Simulation summary

calcium metavanadate in C2/m, #12, -1% uniaxial strain along [001] by MACE-MPA-0 (machine-learned potential) (remark: doubtful: it relaxed to a cell whose proportions differ from the given one's by over 8%) → average volume per atom 16 Å³ per atom
Cu1 H2 Hf2 in I4/mmm, #139 by HSE (remark: doubtful: it relaxed to a cell whose proportions differ from the given one's by over 8%) → average volume per atom 12 Å³ per atom
N1 Sn4 in Cmmm, #65 by SCAN+rVV10 → average volume per atom 23 Å³ per atom
In1 Ir1 Li1 Ta1 in F-43m, #216 by LDA → average volume per atom 15 Å³ per atom
Cu2 Sc3 Zr1 in P4/mmm, #123, +1.2% biaxial strain in the (001) plane by r²SCAN → average volume per atom 19 Å³ per atom
MgZn2S3 in P63mc by GGA-PBEsol → average volume per atom 20 Å³ per atom
Hf1 Ni5 in Cmmm, #65, +3% biaxial strain in the (100) plane by PET-OMAD-S (machine-learned potential) → average volume per atom 12 Å³ per atom
ZrTiBSe in R3m by PET-OMat-S (machine-learned potential) → average volume per atom 16 Å³ per atom
Ag1 Br3 Cl3 Na2 Tl1 in P1, #1 by r²SCAN+SOC → average volume per atom 27 Å³ per atom
O1 Se3 Te1 in P1, #1, +1% biaxial strain in the (010) plane by r²SCAN → average volume per atom 28 Å³ per atom
Ag4In3GaO8 in P-3m1 by PET-MAD-S 1.6 (machine-learned potential) → average volume per atom 14 Å³ per atom
Ir1 Pt1 Sc1 Zn1 in F-43m, #216 by r²SCAN → average volume per atom 15 Å³ per atom
Rh3 Ru1 in P4/mmm, #123 by LDA → average volume per atom 13 Å³ per atom
K1 Mg1 Rb1 Se4 Zn2 in Cm, #8 by SevenNet-l3i5 (machine-learned potential) → average volume per atom 27 Å³ per atom
Au1 Ga1 Mg4 in I422, #97 by r²SCAN → average volume per atom 20 Å³ per atom
Ag1 Au1 Ba2 O4 in C2/m, #12 by SevenNet-l3i5 (machine-learned potential) → average volume per atom 19 Å³ per atom
Ag3 F1 O4 Te1 in P-43m, #215 by optPBE-vdW → average volume per atom 16 Å³ per atom
Al2 B2 Ga1 In1 Sb6 in Cm, #8 by HISS → average volume per atom 26 Å³ per atom
Cu4 Pd1 Sb1 in F-43m, #216 by GGA-PBEsol → average volume per atom 14 Å³ per atom
C2 Ge1 Mo4 Sn1 in P-6m2, #187 by r²SCAN → average volume per atom 14 Å³ per atom
Pd3 Zn1 in P-6m2, #187 by optB88-vdW → average volume per atom 15 Å³ per atom
KSrI3 in Cmcm by PET-MAD-S 1.6 (machine-learned potential) → average volume per atom 44 Å³ per atom
CaCu3B in P4mm by GGA-PBEsol → average volume per atom 14 Å³ per atom
Al1 Cu1 Ni1 Zr1 in F-43m, #216, +1.5% biaxial strain in the (001) plane by GGA-PBEsol → average volume per atom 14 Å³ per atom